Within r2SCAN-L, marcasite-type RuN2 (under uniaxial strain of +4.5% in the [001] direction) is found to have an energy relative to the unstrained cell of 18.30 meV/atom and a uniaxial stress, positive in tension of 14.00 GPa.
Within PBEsol, Cu2InAlSe4 (space group I-4) (-0.75% biaxial strain in the (001) plane) is found to have an energy relative to the unstrained cell of 0.573 meV/atom and a mean in-plane stress, positive in tension of -0.544 GPa.
RbCsHCl (space group R3m) (+1.6% biaxial strain in (0001), no Poisson relaxation) was studied in LDA, where its energy relative to the unstrained cell equals 1.635 meV/atom and its mean in-plane stress, positive in tension equals 0.497 GPa.
SnGe3Si6 (space group Imm2) (+3% biaxial strain in (100), no Poisson relaxation) was studied in PBEsol, where its energy relative to the unstrained cell equals 22.59 meV/atom and its mean in-plane stress, positive in tension equals 5.129 GPa.
Within LDA, GaInSTe (space group P-3m1) (ε_biax = -1.5% in the (0001) plane) is found to have an energy relative to the unstrained cell of 3.220 meV/atom and a mean in-plane stress, positive in tension of -1.325 GPa.
Ca2SrBaSb2O (space group I4mm) (-3.6% biaxial strain in (001), no Poisson relaxation) was studied in r²SCAN, where its energy relative to the unstrained cell equals 32.17 meV/atom and its mean in-plane stress, positive in tension equals -5.343 GPa.
Within PBEsol, wurtzite BeSe (ε_biax = +1.5% in the (11-20) plane) is found to have an energy relative to the unstrained cell of 3.490 meV/atom and a mean in-plane stress, positive in tension of 2.630 GPa.
Within r²SCAN, GaAl3N2P2 (space group Pm) (+3% uniaxial strain along [001]) is found to have an energy relative to the unstrained cell of 7.640 meV/atom and a uniaxial stress, positive in tension of 5.570 GPa.